{"compound": "Tl₂VBr₆", "space_group": "C2/m, monoclinic", "method": "r²SCAN+U+rVV10", "electron mass (at 8° from c) [m_e]": 1.1, "electron mass (at 8° from the normal to the bc plane) [m_e]": 1.1, "electron mass (along b) [m_e]": 4.2}
{"compound": "CsSb4O6Br", "space_group": "P6/mmm", "method": "r²SCAN+rVV10", "electron mass (in the ab plane) [m_e]": 0.60, "electron mass (along c) [m_e]": 2.7}